First-principles data

Within HSE06 on r2SCAN geometries, an In atom (bonded to 6 O; 2.53 Å from the defect) at interstitial H (charge -1; as a hydroxyl; nearest metals Zn at 2.5 Å, In at 2.5 Å, In at 2.5 Å, In at 2.7 Å and Zn at 2.9 Å) in amorphous In-Ga-Zn oxide (In:Ga:Zn = 4:2:3) (remark: such values missed their lab check, which had only other elements; a learned potential made the glass; it may ionize in a larger cell; metals trap two of the electrons, and in HSE06 such forms are almost never as stable as charge +1) is found to have a ¹¹⁵In quadrupolar coupling constant C_Q of -97 MHz.
Within transition-state theory with Eckart tunneling on PBE0-D3(BJ)//ωB97X-D3(BJ), the gas-phase reaction CH3CH2OH + cyclo[OSiH2OSiH2] → CH3CH2OSiH2OSiH2OH (second reactant: a molecular model of a siloxane ring of two Si; surface modeled: silica) (remark: not checked against measurements) is found to have a log10 rate constant (cm3 molecule-1 s-1, 100 °C, high-P limit) of -17.2, a log10 rate constant (cm3 molecule-1 s-1, 200 °C, high-P limit) of -16.7, a log10 rate constant (cm3 molecule-1 s-1, 300 °C, high-P limit) of -16.3 and a log10 rate constant (cm3 molecule-1 s-1, 400 °C, high-P limit) of -16.0.
Within detailed balance with unit sticking on RPBE//rev-vdW-DF2, Al(CH3CH(CH2)CH3)F2 adsorbed on Al-terminated γ-TiAl(110) (remark: the same calculation in rev-vdW-DF2 missed its lab check on binding energies) is found to have a log10(k_des/s⁻¹) at 200 °C of 6.3, a log10(k_des/s⁻¹) at 300 °C of 8.3 and a log10(k_des/s⁻¹) at 400 °C of 9.7.
Within r²SCAN, Y replacing Si in beta-Si3N4 (charge state -1) is found to have an average Bader charge of 2 Si atoms 3.3 Å from the defect center of 3.09 e and a net Bader charge of one nitrogen atom located 3.4 Å from the centre of the defect of -2.31 e.
Pt replacing Mo in molybdenite (MoS2) (P63/mmc) was studied in G0W0@r2SCAN + r2SCAN+rVV10 relaxation energies (remark: spin-orbit coupling matters here, and is left out; less sure for a partly filled d or f shell; not converged with the cell's size; not checked against measurements), where its donor level (+/0) above Ev equals 0.07 eV and its acceptor level (0/-) above Ev equals 0.64 eV.
the aqueous conversion of [Ni(C3H5NO2S)(H2O)3] (octahedral, triplet, ligand bound by 1 amine N, 1 carboxyl O and 1 thiol S) to [Ni(C3H5NO2S)(H2O)4] (octahedral, triplet, ligand bound by 1 amine N and 1 thiol S) (balanced by liquid water; ligand, in any protonation state: L-cysteinate) was studied in r2SCAN-D4/SMD//B3LYP-D4 with no outer waters (remark: not checked against measurements), where its ΔG° at 25 °C equals 14.1 kJ/mol.
aluminum in place of indium plus added hydrogen close to where amorphous Al2O3 meets the (001) surface of bixbyite-phase In2O3 (in bixbyite In2O3, 3.7 Å from interface 1) was studied in r²SCAN (remark: one site in one model; this method missed its lab check), where its d(O-H), q = +1 equals 0.974 Å, its O-H stretch harmonic vibrational frequency in the +1 charge state equals 3540 cm-1, its anharmonic O-H stretch wavenumber, charge state +1 equals 3318 cm-1, its harmonic ν̃(O–D) for defect charge +1 equals 2577 cm-1 and its anharmonic O-D stretching frequency, charge state +1 equals 2460 cm-1.
An O atom (bonded to 3 In and 1 Zn; 2.73 Å from the defect) at an O vacancy holding one H (charge +1; as H on metal; the missing O was bonded to 1 In, 1 Ga and 1 Zn; nearest metals Ga at 1.8 Å, Zn at 1.9 Å, In at 2.2 Å, In at 3.5 Å and Ga at 3.5 Å) in amorphous In-Ga-Zn oxide (In:Ga:Zn = 2:1:2) was studied in r²SCAN (remark: not checked against measurements; a learned potential made the glass; without the cell's charged background, about 0.2 eV higher per unit of positive charge; with the core hole its sign may differ), where its initial-state ΔBE(O 1s) vs. the O mean in the defect-free film equals 0.30 eV and its O 1s binding energy shift in the initial-state approximation, relative to the same atom without the defect equals 0.25 eV.